Calculated properties

Task: estimate the r2SCAN meta-GGA result for the neutral F self-interstitial (Fᵢ) in Fr₂KAgF₆ [#225] (supercell size: 30 atoms, reference: pure elements).
Answer: formation energy 0.50 eV